[rev-vdW-DF2] 1T-titanium diselenide: C13 = 15.84 GPa, C33 = 48.95 GPa, C44 = 17.98 GPa; vs experiment: C33 39 GPa (trigonal, single crystal, inelastic neutron scattering), C44 14.3 GPa (trigonal, single crystal, inelastic neutron scattering)
[r2SCAN+rVV10] MoSeTe (space group P63mc, No. 186): C13 = 11.99 GPa, C33 = 48.33 GPa, C44 = 17.39 GPa, Poisson's ratio from the Hill-averaged bulk and shear moduli = 0.209
[DFT-PBEsol] TaNbCN (space group P3m1, No. 156): C13 = 130.3 GPa, C33 = 829.1 GPa, C44 = 159.7 GPa
[WC] dhcp Pd (space group P63/mmc): C13 = 156.3 GPa, C33 = 305.3 GPa, C44 = 40.69 GPa, Poisson's ratio from the Hill-averaged bulk and shear moduli = 0.402, speed of sound (longitudinal, polycrystalline) = 4.716 km/s, S-wave velocity of the polycrystalline material = 1.908 km/s; vs experiment: Pd (Fm-3m): transverse speed of sound 1.958 km/s (298 K, quasi-isotropic); Pd (fcc, Fm-3m): Poisson's ratio 0.39 (298 K, annealed), longitudinal speed of sound 4540 m/s (293 K)
[PBEsol+D3(BJ)] Cs3IBr2 (space group P-6m2, No. 187): C13 = 11.46 GPa, C33 = 26.13 GPa, C44 = 10.62 GPa, Poisson's ratio from the Hill-averaged bulk and shear moduli = 0.349, speed of sound (longitudinal, polycrystalline) = 2.196 km/s, S-wave velocity of the polycrystalline material = 1.056 km/s
[DFT-PBEsol] Ga6PN5 (space group P31m, No. 157): C13 = 79.99 GPa, C33 = 334.0 GPa, C44 = 76.67 GPa, Poisson's ratio from the Hill-averaged bulk and shear moduli = 0.263, empirical Vickers hardness estimate = 13.71 GPa, speed of sound (longitudinal, polycrystalline) = 7.029 km/s
[DFT (LDA)] FeMn2Ni (space group P4/mmm, No. 123): C13 = 230.6 GPa, C33 = 502.6 GPa, C44 = 233.3 GPa, Poisson's ratio from the Hill-averaged bulk and shear moduli = 0.267, speed of sound (longitudinal, polycrystalline) = 7.704 km/s, S-wave velocity of the polycrystalline material = 4.347 km/s
[GFN1-xTB (tight binding)] W3MoSe8 (space group P-6m2) (remark: doubtful: it relaxed to a cell whose proportions differ from the given one's by over 8%): C13 = 10.41 GPa, C33 = 76.49 GPa, C44 = 13.66 GPa, Poisson's ratio from the Hill-averaged bulk and shear moduli = 0.225
[DFT-PBEsol] Cd4ZnTe5 (space group R3m, No. 160): C13 = 29.59 GPa, C33 = 75.68 GPa, C44 = 13.87 GPa, Poisson's ratio from the Hill-averaged bulk and shear moduli = 0.338, speed of sound (longitudinal, polycrystalline) = 3.374 km/s, S-wave velocity of the polycrystalline material = 1.668 km/s
[DFT-PBEsol] HfWC (space group P3m1, No. 156): C13 = 140.9 GPa, C33 = 470.3 GPa, C44 = 103.4 GPa, Poisson's ratio from the Hill-averaged bulk and shear moduli = 0.300, speed of sound (longitudinal, polycrystalline) = 5.164 km/s, S-wave velocity of the polycrystalline material = 2.762 km/s
[DFT-PBEsol] Li5Cl4Br (space group I4/mmm): C13 = 19.82 GPa, C33 = 59.98 GPa, C44 = 23.75 GPa
[DFT-PBEsol] Al2PAs (space group R3m, No. 160): C13 = 42.16 GPa, C33 = 153.4 GPa, C44 = 37.42 GPa, Poisson's ratio from the Hill-averaged bulk and shear moduli = 0.272, empirical Vickers hardness estimate = 6.419 GPa, speed of sound (longitudinal, polycrystalline) = 6.660 km/s
[DFT-PBEsol] gallium niobate (space group I-4m2, No. 119): C13 = 142.5 GPa, C33 = 187.7 GPa, C44 = 34.30 GPa, Poisson's ratio from the Hill-averaged bulk and shear moduli = 0.377, speed of sound (longitudinal, polycrystalline) = 6.874 km/s, S-wave velocity of the polycrystalline material = 3.051 km/s
[DFT-PBEsol] BeZn3S3Se (space group P3m1, No. 156): C13 = 44.90 GPa, C33 = 161.6 GPa, C44 = 30.89 GPa
[DFT-PBEsol] Al3P2As (space group I-4m2): C13 = 62.20 GPa, C33 = 120.4 GPa, C44 = 56.62 GPa, Poisson's ratio from the Hill-averaged bulk and shear moduli = 0.274, empirical Vickers hardness estimate = 6.581 GPa, speed of sound (longitudinal, polycrystalline) = 7.024 km/s
[vdW-DF2] HgPbS2 (space group P4/mmm, No. 123): C13 = 26.09 GPa, C33 = 92.94 GPa, C44 = 16.48 GPa, Poisson's ratio from the Hill-averaged bulk and shear moduli = 0.301, speed of sound (longitudinal, polycrystalline) = 3.281 km/s, S-wave velocity of the polycrystalline material = 1.751 km/s